Simulation summary

Q: What does LAK on r2SCAN geometries give for an O atom (bonded to 1 Ga and 2 Zn; 3.42 Å from the defect) at an O vacancy holding two H (charge +2; as one H on metal and a hydroxyl; the missing O was bonded to 2 In and 2 Ga; nearest metals Ga at 1.8 Å, In at 2.0 Å, Ga at 2.4 Å, In at 2.6 Å and In at 3.7 Å) in melt-quenched amorphous InGaZnO4 (quench rate 270 K/ps) (remark: such values missed their lab check; a learned potential made the glass)?
A: The ¹⁷O C_Q is 5.00 MHz.